First-principles data

FeCoB glass (atomic ratio Fe:Co:B = 39:28:33) by DFT (r2SCAN) (remark: a learned potential made the glass) -> material density 7.419 g/cc, ⟨CN⟩ 11.8, bond length averaged over all bonds 2.367 Å, formation energy relative to the pure elements -0.0328 eV per atom
amorphous Sb35Se52S13 by r²SCAN+rVV10 (remark: a learned potential made the glass) -> material density 4.932 g/cc, tensile modulus 20.4 GPa, bond length averaged over all bonds 2.602 Å, formation energy relative to the pure elements -0.148 eV per atom
amorphous Hf–Si–Zr–O–N (21.9 at.% Hf, 11.3 at.% Si, 4.5 at.% Zr, 35.5 at.% O and 26.7 at.% N) by r²SCAN+rVV10 (remark: a learned potential made the glass) -> material density 7.612 g/cc, tensile modulus 154 GPa, average cation CN 5.50, bond length averaged over all bonds 2.046 Å, formation energy relative to the pure elements -2.60 eV per atom
CoFeTaHf glass (atomic ratio Co:Fe:Ta:Hf = 35:32:20:13) by DFT (r2SCAN) (remark: a learned potential made the glass) -> material density 11.74 g/cc, ⟨CN⟩ 12.6, bond length averaged over all bonds 2.709 Å, formation energy relative to the pure elements 0.0156 eV per atom
CoFeWB glass (atomic ratio Co:Fe:W:B = 55:11:6:28) by DFT (r2SCAN) (remark: a learned potential made the glass) -> material density 9.052 g/cc, ⟨CN⟩ 12.0, bond length averaged over all bonds 2.390 Å, formation energy relative to the pure elements 0.00750 eV per atom
amorphous NiPN (atomic ratio Ni:P:N = 65:17:18) by DFT (r2SCAN) (remark: a learned potential made the glass) -> material density 7.054 g/cc, ⟨CN⟩ 9.58, bond length averaged over all bonds 2.370 Å, formation energy relative to the pure elements -0.101 eV per atom
amorphous Al₁₆.₂Ti₁₀.₅Hf₆.₁Zr₃.₂O₆₄ by r²SCAN+rVV10 (remark: a learned potential made the glass) -> material density 4.954 g/cc, tensile modulus 156 GPa, average cation CN 5.50, bond length averaged over all bonds 1.949 Å, formation energy relative to the pure elements -3.38 eV per atom
amorphous Sn₂₅.₅Zn₉.₁Si₁.₈O₆₃.₆ by r²SCAN+rVV10 (remark: a learned potential made the glass) -> material density 6.109 g/cc, tensile modulus 109 GPa, average cation CN 5.43, bond length averaged over all bonds 2.036 Å, formation energy relative to the pure elements -1.77 eV per atom
amorphous SiSe (atomic ratio Si:Se = 18:82) by r²SCAN+rVV10 (remark: a learned potential made the glass) -> material density 3.733 g/cc, tensile modulus 11.0 GPa, ⟨CN⟩ 2.36, bond length averaged over all bonds 2.318 Å, formation energy relative to the pure elements -0.180 eV per atom
amorphous Hf55Si25Al20 oxynitride with 28% N by r²SCAN+rVV10 (remark: a learned potential made the glass) -> material density 7.070 g/cc, tensile modulus 151 GPa, average cation CN 5.28, bond length averaged over all bonds 1.997 Å, formation energy relative to the pure elements -2.83 eV per atom
FeCoHfTa glass (atomic ratio Fe:Co:Hf:Ta = 63:27:5:5) by DFT (r2SCAN) (remark: a learned potential made the glass) -> material density 9.221 g/cc, ⟨CN⟩ 12.8, bond length averaged over all bonds 2.618 Å, formation energy relative to the pure elements 0.0455 eV per atom
amorphous La₃₄.₄Ti₄.₇O₆₀.₉ by r²SCAN+rVV10 (remark: a learned potential made the glass) -> material density 6.058 g/cc, tensile modulus 81.5 GPa, average cation CN 6.35, bond length averaged over all bonds 2.419 Å, formation energy relative to the pure elements -3.65 eV per atom